DFT results

formula	space group	case	theory	remark	result
interstitial H in amorphous In-Ge-O with an In/Ge atomic ratio of 5/1	-	N = 155 atoms, sample 5	r²SCAN + transition-state theory	a learned potential made the glass; not checked against measurements	ratio of the proton's diffusivity to the deuteron's (at 100 °C) 1.5; ratio of the proton's diffusivity to the deuteron's (at 200 °C) 1.5; ratio of the proton's diffusivity to the deuteron's (at 300 °C) 1.5; ratio of the proton's diffusivity to the deuteron's (at 400 °C) 1.5
clean InAs(001)-β2(2×4)	-	reaction AsH2C(CH3)3(g) → AsHC(CH3)3* + H* (dissociative adsorption; AsHC(CH3)3 goes to the In atom and H to the As atom) at a threefold atom at the trench's edge and the dimer atom that it bears (bare In and bare As), 2.96 nm² cell	transition-state theory on rev-vdW-DF2//r²SCAN+rVV10	r2SCAN+rVV10 missed its lab check on barriers	log10 of the rate constant of crossing the barrier in s⁻¹ (from the adsorbed state, 400 °C) 5.8; log10 of the rate constant of crossing the barrier in s⁻¹ (from the adsorbed state, 550 °C) 7.1; log10 of the rate constant of crossing the barrier in s⁻¹ (from the adsorbed state, 700 °C) 8.0
O dangling bond with one Si back-bond near the SiO2/Si0.5Ge0.5(001) interface, with the Si0.5Ge0.5 strained to Si	-	5.3 Å into the amorphous SiO2 from interface 1, total charge 0, reaction: O-H + H′2 → O-H′ + HH′	HSE	one path at one site in one model; the reactants have a lower arrangement; this method missed its lab check	energy of the initial state relative to the neutral passivated site alone and H2 in the gas 0.17 eV
Zn2SnO4 (P4122) with Ce on 25% of the Sn sites (3.1×10²¹ cm⁻³)	-	periodic array of neutral dopants, at the undoped r2SCAN lattice, no spin-orbit coupling	HSE06 on r²SCAN geometries	not checked against measurements	number of free carriers per dopant in the host's bands 0.00; calculated band gap of the undoped host 3.228 eV
the reaction Al(CH3)2ClI* → Al(CH3)2Cl* + I* on Al-terminated D023-ZrAl3(110)	-	-	rev-vdW-DF2	this method missed its lab check; the saddle is mainly another motion than the bond's breaking	activation barrier from the adsorbed reactant 0.37 eV
elementary step HCOOH* → HCO* + OH* on Ru(0001) at an O precoverage of 9.8 nm⁻²	-	supercell area of 1.02 nm²	harmonic transition-state theory on r²SCAN+rVV10//rev-vdW-DF2	the same calculation in rev-vdW-DF2 missed its lab check on clean surfaces' barriers; the barrier may be too high, as the path starts above the reactants' lowest state; the layer rearranges into a higher form than its reference, and a lower one may exist	log10 of the forward rate constant in s⁻¹ (200 °C) 2.9; log10 of the forward rate constant in s⁻¹ (300 °C) 4.5; log10 of the forward rate constant in s⁻¹ (400 °C) 5.6; log10 of the backward rate constant in s⁻¹ (300 °C, per site at unit coverages) 8.6
rutile titanium dioxide	P42/mnm, No. 136	Ni at the Ti position (NiTi), total magnetic moment 1 μB for q = -1 and 2 μB for q = -2	DD-r²SCAN	depends on the cell's size; such values missed their lab check	vertical emission energy if radiative (electron capture at charge -1) 1.47 eV
amorphous Ga-Zn oxide (Ga:Zn = 5:1)	-	O atom (neighbours Ga at 1.84 Å (which has 4 O), Ga at 1.84 Å (4 O), Zn at 2.06 Å (4 O); 2.35 Å from the defect) at an O vacancy (charge +2; the missing O was bonded to 3 Ga and 1 Zn; nearest metals Zn at 2.3 Å, Ga at 2.4 Å, Ga at 2.5 Å, Ga at 2.6 Å and Ga at 3.2 Å), 1 eV broadening, energy scale calibrated to ZnO's measured peak	r²SCAN with half a core hole	such values missed their lab check; a learned potential made the glass; includes a lasting rearrangement of the glass	onset of the O K-edge absorption (where the cross-section reaches 0.25 Mb) 532.69 eV; centroid of the O K-edge absorption (over 528 to 548 eV) 539.07 eV; peak energy of the O K-edge absorption (1st of 3 peaks) 534.6 eV; peak energy of the O K-edge absorption (2nd of 3 peaks) 538.1 eV; peak energy of the O K-edge absorption (3rd of 3 peaks) 542.9 eV
polar o-ZrO2 with 6.25% of the cations replaced by La and 1.56% of the O sites left vacant as compensation	-	coherent with the (001) plane of the polar phase at 0% biaxial strain, in its own most stable orientation, one SQS supercell (Zr30La2O63)	GGA-PBEsol	not checked against measurements	shortest edge of the pseudocubic cell 5.076 Å; middle edge of the pseudocubic cell 5.117 Å; longest edge of the pseudocubic cell 5.284 Å
a-InGaZnO (In:Ga:Zn = 2:3:1)	-	O atom (neighbours Ga at 1.80 Å (which has 4 O), Ga at 1.92 Å (4 O), In at 2.21 Å (6 O); 3.4 Å from the defect) at an O vacancy holding one H (charge +1; as H on metal; the missing O was bonded to 1 In and 2 Ga; nearest metals Ga at 1.6 Å, In at 2.5 Å, Ga at 2.8 Å, Ga at 2.8 Å and In at 3.2 Å)	HSE06 ΔSCF on r²SCAN geometries	not checked against measurements; a learned potential made the glass; includes a lasting rearrangement of the glass; without the cell's charged background, about 0.2 eV higher per unit of positive charge	core-level O 1s binding-energy shift (relative to its element's mean in the defect-free film) 0.02 eV
3C-gallium phosphide	-	Mg at the Ga position complexed with a P monovacancy (MgGa–VP), charge +1, spin 1/2, about C3v symmetry, nucleus: Ga with 4 P at 2.36 to 2.39 Å, 3.66 Å from the atom with the most spin, mean of 6 alike	r²SCAN on HSE06 geometries	this charge is never the stable one; the isotropic part lacks core polarization; in a test radical the isotropic part was over 25% off the all-electron value	isotropic ⁶⁹Ga hyperfine coupling a 25.6 MHz; axial ⁶⁹Ga hyperfine coupling b (A∥ = a + 2b) 2.02 MHz
amorphous In-Ga-O with In:Ga = 1:5	-	Ga atom (bonded to 5 O; 3.34 Å from the defect) at an O vacancy holding one H (charge +1; as H on metal; the missing O was bonded to 3 Ga; nearest metals Ga at 1.9 Å, Ga at 2.1 Å, Ga at 2.4 Å, Ga at 3.4 Å and Ga at 3.6 Å)	HSE06 on r²SCAN geometries	such values missed their lab check; a learned potential made the glass; includes a lasting rearrangement of the glass	quadrupole coupling C_Q of ⁷¹Ga 3.5 MHz
amorphous In-Ga-O with In:Ga = 1:2	-	O atom (bonded to 3 Ga; 2.89 Å from the defect) at interstitial H (charge +1; as a hydroxyl; nearest metals Ga at 2.3 Å, Ga at 2.5 Å, Ga at 2.6 Å, In at 2.8 Å and In at 2.9 Å)	r²SCAN	not checked against measurements; a learned potential made the glass; without the cell's charged background, about 0.2 eV higher per unit of positive charge; with the core hole its sign may differ	initial-state O 1s binding-energy shift (relative to its element's mean in the defect-free film) 0.20 eV; initial-state O 1s binding-energy shift (relative to the same atom without the defect) 0.16 eV
GaAlSb2	P-4m2	Cu on Ga's site, an ordered alloy, with the pure elements as reservoirs	r²SCAN+rVV10 with HSE06 band edges	not checked against measurements	formation energy with Fermi level in mid gap 1.51 eV; most stable charge with Fermi level in mid gap -2 e
Rh	Fm-3m	free-standing 1.21 nm thick (110) film, 9 atomic layers, with 9.8 H atoms/nm² adsorbed in an ordered layer on the top face, 300 K, current along [001]	r²SCAN	not checked against measurements; magnetic here, unlike the bulk, perhaps spuriously; functionals differ widely on its moments	ballistic conductance per width (Fermi level shifted by -0.2 eV) 18.4 G₀/nm; ballistic conductance per width (Fermi level shifted by -0.1 eV) 17.8 G₀/nm; ballistic conductance per width (Fermi level shifted by +0.1 eV) 17.6 G₀/nm; ballistic conductance per width (Fermi level shifted by +0.2 eV) 19.8 G₀/nm
the gas-phase dissociative ionization e⁻ + Ti(OMe)3(OSiMe3) → Ti(OMe)3⁺ + OSiMe3 + 2 e⁻	-	-	ωB97M-V//ωB97X-D3(BJ)	not checked against measurements	thermochemical threshold energy at 0 K 11.44 eV